{"formula": "B2 CsH", "case": "(110) face, slab thickness = 10.5 Å", "xc": "r2SCAN", "remark": "doubtful: the cell, or its vacuum, may be too small for this result", "electron affinity [eV]": 0.40}
{"formula": "CaPtH4", "sg": "Immm", "case": "(100) face, slab thickness = 3.9 Å", "xc": "r2SCAN", "electron affinity [eV]": 3.16}
{"formula": "Sr2AuN", "sg": "R-3m", "case": "(11-20) surface, 7.6 Å film", "xc": "HSE06", "electron affinity [eV]": 2.06}
{"formula": "Rb2ZnAsH", "sg": "P2_1/m", "case": "(100) face, slab thickness = 13.4 Å", "xc": "LDA", "electron affinity [eV]": 1.24}
{"formula": "ordered RbAuSe0.5Te0.5", "sg": "Amm2", "case": "(010) face, slab thickness = 14.0 Å", "xc": "SG4", "remark": "doubtful: the cells may differ in a second way, such as a distortion that only some of them made, so their differences needn't come from the stated change", "electron affinity [eV]": 2.53}
{"formula": "ordered HfS0.5Se1.5", "case": "neutral Va_Se center (site 2 of 3) in a sheet, supercell of 36 atoms", "xc": "HSE12", "electron affinity [eV]": 4.53}
{"formula": "MoO2Cl2", "sg": "Pmc2_1", "case": "nanosheet, 2-layer", "xc": "r²SCAN+rVV10", "electron affinity [eV]": 5.92}
{"formula": "beta-Ge3N4", "case": "(0001) face, slab thickness = 7.7 Å", "xc": "HSE06", "electron affinity [eV]": 4.47}